DFT results

CH3CH(CH3)OH* → CH3CH(CH2)OH* + H* on Ru(0001) precovered with 2.9 CH2CHCH2/nm², 1.02 nm² surface supercell by harmonic transition-state theory on RPBE//rev-vdW-DF2 (remark: any barrier to entering the layer is left out; may be too fast, as any rise to the separated fragments isn't counted) → log10(reaction probability per collision from the gas) at 300 °C, site blocking by the layer ignored -19.0
reaction Ru(chd)(CO)3* → Ru(CO)3* + chd* on Al-terminated RuAl(100) precovered with 1.9 CH3CH(CH2)CH3 per nm², 1.61 nm² cell, chd: 1,3-cyclohexadiene by harmonic transition-state theory on optB88-vdW//rev-vdW-DF2 (remark: the same calculation in rev-vdW-DF2 missed its lab check on clean surfaces' barriers; a lower path may have been missed; any barrier to entering the layer is left out; DFT didn't follow the whole path; may be too fast, as any rise to the separated fragments isn't counted) → log10(reaction probability per collision from the gas) at 300 °C, site blocking by the layer ignored 0.0
the reaction HCOOH* → COOH* + H* on Mo(110) precovered with 2.9 (CH3)3CN per nm², 1.75 nm² cell by harmonic transition-state theory on r2SCAN+rVV10//rev-vdW-DF2 (remark: the same calculation in rev-vdW-DF2 missed its lab check on clean surfaces' barriers; any barrier to entering the layer is left out) → log10(reaction probability per collision from the gas) at 300 °C, site blocking by the layer ignored 0.0
reaction Al(N(CH3)2)3* → Al(N(CH3)2)2* + N(CH3)2* on Al-terminated θ-CuAl2(001) precovered with 21.9 Cu per nm², 1.83 nm² surface supercell by harmonic transition-state theory on optB88-vdW//rev-vdW-DF2 (remark: the same calculation in rev-vdW-DF2 missed its lab check on clean surfaces' barriers; the layer has a lower arrangement that the search missed; the surface itself rearranges; the layer rearranges into a lower form than its reference; the layer is metastable; may be too fast, as any rise to the separated fragments isn't counted) → log10 γ at 300 °C, γ = reaction probability per gas-surface collision 0.0
reaction HCOOH* → HCO* + OH* on Rh(111) precovered with 1.9 (MeCp) per nm², 1.57 nm² surface supercell by harmonic transition-state theory on RPBE//rev-vdW-DF2 (remark: any barrier to entering the layer is left out) → log10(reaction probability per collision from the gas) at 300 °C, site blocking by the layer ignored -11.0
reaction Ir(CH2CHCHCH2)(Cp)* → Ir(CH2CHCCH2)(Cp)* + H* on Ir(111) precovered with 1.9 (Cp) per nm², 1.61 nm² surface supercell by harmonic transition-state theory on r2SCAN+rVV10//rev-vdW-DF2 (remark: the same calculation in rev-vdW-DF2 missed its lab check on clean surfaces' barriers; the layer has a lower arrangement that the search missed; any barrier to entering the layer is left out; may be too fast, as any rise to the separated fragments isn't counted) → log10(reaction probability per collision from the gas) at 300 °C, site blocking by the layer ignored 0.0
dissociation of adsorbed Nb(CH3)3Cl2 into Nb(CH3)3Cl* and Cl* on Si-terminated NbSi2(10-12) bearing 6.5 CH3 per nm², 1.53 nm² surface supercell by harmonic transition-state theory on rev-vdW-DF2 (remark: this method missed its lab check on clean surfaces' barriers; the barrier may be far too high, as the path may not begin at the reactant's lowest pose; the surface itself rearranges; the layer rearranges into a higher form than its reference, and a lower one may exist; may include a further rebuilding of the surface; no saddle was found on the path; may be too fast, as any rise to the separated fragments isn't counted) → log10(reaction probability per collision from the gas) at 300 °C, site blocking by the layer ignored -19.5
Co(CO)3(NO)_ad → Co(CO)2(NO)_ad + CO_ad on Co-precovered CoSi2(111) (Si-term., 5.4 Co_ad/nm²), 1.12 nm² surface supercell by harmonic transition-state theory on rev-vdW-DF2 (remark: this method missed its lab check on clean surfaces' barriers; no saddle was found on the path; may be too fast, as any rise to the separated fragments isn't counted) → log10 γ at 300 °C, γ = reaction probability per gas-surface collision 0.0